Computed values

When Ta₃Ni₅P₄ [Pm] is calculated with DFT (r2SCAN), the root-mean-square Fermi velocity is 2.18 10⁵ m/s.

We ran DFT (r2SCAN) on LiWO3 [Pm-3m] and found that its root-mean-square Fermi velocity is 8.24 10⁵ m/s.

When Zr₇Ga [C2/c] is calculated with DFT (r2SCAN), the root-mean-square Fermi velocity is 1.91 10⁵ m/s.

When La₃VC₃ [Cmcm] is calculated with DFT (r2SCAN), the root-mean-square Fermi velocity is 2.62 10⁵ m/s.

When RhSn₂ [Cmce] is calculated with DFT (r2SCAN), the root-mean-square Fermi velocity is 6.22 10⁵ m/s.

We ran DFT (r2SCAN) on ReBe₁₂ [I4/mmm] and found that its root-mean-square Fermi velocity is 6.23 10⁵ m/s and its ratio of the highest to the lowest plasma frequency is 1.14.

When alpha-TiO is calculated with DFT (r2SCAN), the root-mean-square Fermi velocity is 1.73 10⁵ m/s.

When NbFeIr₂ [P4/mmm] is calculated with DFT (r2SCAN), the root-mean-square Fermi velocity is 4.61 10⁵ m/s.

When Lu₃Ni₂Ir₄B₃ [C222] is calculated with DFT (r2SCAN), the root-mean-square Fermi velocity is 2.73 10⁵ m/s.

When Y₂Ir [Pnma] is calculated with DFT (r2SCAN), the root-mean-square Fermi velocity is 2.55 10⁵ m/s.

When Pt₄Si [P4/nmm] is calculated with DFT (r2SCAN), the root-mean-square Fermi velocity is 6.00 10⁵ m/s.

We ran DFT (r2SCAN) on LiPd2Si [Fm-3m] and found that its root-mean-square Fermi velocity is 8.73 10⁵ m/s.

When Co₃IrN [Pm3̄m] is calculated with DFT (r2SCAN), the root-mean-square Fermi velocity is 3.01 10⁵ m/s and the excess of the majority spin's squared plasma frequency over the minority's is -5.0 eV².

When Lu₂CoGa₈ [P4/mmm] is calculated with DFT (r2SCAN), the root-mean-square Fermi velocity is 7.41 10⁵ m/s and the ratio of the highest to the lowest plasma frequency is 1.67.

When Ni₂B [I4/mcm] is calculated with DFT (r2SCAN), the root-mean-square Fermi velocity is 3.85 10⁵ m/s and the ratio of the middle to the lowest plasma frequency is 1.0.

When Os₂BeSi [P4/mmm] is calculated with DFT (r2SCAN), the root-mean-square Fermi velocity is 8.30 10⁵ m/s.

We ran DFT (r2SCAN) on LuZn₃ [Pnma] and found that its root-mean-square Fermi velocity is 5.43 10⁵ m/s and its ratio of the middle to the lowest plasma frequency is 1.2.

We ran DFT (r2SCAN) on RhGa₃ [P4₂/mnm] and found that its root-mean-square Fermi velocity is 3.76 10⁵ m/s.

When BaW₂P₂ [Amm2] is calculated with DFT (r2SCAN), the root-mean-square Fermi velocity is 2.97 10⁵ m/s.

We ran DFT (r2SCAN) on CsBaBi6 [R-3m] and found that its root-mean-square Fermi velocity is 4.48 10⁵ m/s and its ratio of the middle to the lowest plasma frequency is 6.5.

When Ti₃Co₅Ni₁₅P₆ [R3m] is calculated with DFT (r2SCAN), the root-mean-square Fermi velocity is 1.31 10⁵ m/s.

When BaW3P3 [P63/m] is calculated with DFT (r2SCAN), the root-mean-square Fermi velocity is 2.02 10⁵ m/s.

When FeIr₃ [I4/mmm] is calculated with DFT (r2SCAN), the root-mean-square Fermi velocity is 5.02 10⁵ m/s.

When Mn2FeNi2 [I4/mmm] is calculated with DFT (r2SCAN), the root-mean-square Fermi velocity is 3.73 10⁵ m/s.